Formula & System & Functional & Remark & Result \\
\hline
a-InGaZnO₄ (cooling rate 270 K/ps) & In atom (neighbours O at 2.16, 2.17, 2.18, 2.18 and 2.24 Å; nearest metal Ga at 2.87 Å; 2.14 Å from the defect) at an O vacancy (charge +1; the missing O was bonded to 3 In and 1 Ga; nearest metals In at 1.5 Å, In at 2.1 Å, In at 2.4 Å, Ga at 2.8 Å and In at 3.6 Å) & r2SCAN & a learned potential made the glass; this form is never the stable one in HSE06 & s-orbital spin population in the atom's PAW sphere 0.065 electrons; spin-up minus spin-down p occupancy of the atom's PAW sphere 0.055 electrons; on-site d spin population (PAW sphere) 0.008 electrons \\
model SiOCH: methylated a-SiO₂, 2.8 Si-CH₃ nm⁻², 1.4 OH nm⁻² & reaction O-[C3H9Si]* + SiH2I2 → O-SiH2I* + [C3H9Si]I at a full inhibitor layer of (dimethylamino)trimethylsilane (bound by SiMe3(NMe2) + H* → SiC3H9* + C2H7N; 0.7 per nm²), 1.45 nm² supercell, gas pressure 10 Pa & transition-state theory on HSE06-D3(BJ)//r²SCAN+rVV10 & not checked against measurements; one patch of a glass that a learned potential made; the slab may have a lower form; with estimated vibrations & log10 of the surface reaction rate constant relative to the adsorbed state, k in s⁻¹, T = 400 °C -5.9 \\